Computed values

## decomposition of surface-bound SiH3N(CH3)2 to surface-bound SiH2N(CH3)2 and H on Si-terminated CoSi2(111) bearing an EtCp precoverage of 3.4 per nm², 1.49 nm² cell
rev-vdW-DF2 results
remark: this method missed its lab check on clean surfaces' barriers; the layer has a lower arrangement that the search missed; the barrier may be too high, as the path starts above the reactants' lowest state
activation energy (E_a) relative to the adsorbed reactant state: 1.77 eV
apparent activation barrier, referenced to the gas-phase reactant: 1.37 eV